Calculated properties

r2SCAN+D3(BJ)-ATM+SOC run on Ag2ScGaSSe3 in P1, No. 1 finished: calculated band gap = 1.83 eV
r2SCAN run on SrZrBi2O8 in C2/m finished: calculated band gap = 0.55 eV
LDA run on open-framework silicon (Si24) in Cmcm, No. 63 finished: calculated band gap = 0.40 eV [expt.: band gap 1.35 eV (Si24, quasi-direct)]
HISS+SOC run on AgAl in Cmcm, No. 63 finished: calculated band gap = 0.00 eV
optPBE-vdW run on MgY2Rh2 in Immm finished: calculated band gap = 0.00 eV
HSE06+D3(BJ) run on Sn2PdTeS4Se in P1, No. 1 finished: calculated band gap = 1.06 eV
HSE06 run on Li2S in Pnma finished: calculated band gap = 4.93 eV
LDA run on FePt2Ni in P4/mmm, No. 123, (001) in-plane biaxial strain of +0.5% finished: calculated band gap = 0.00 eV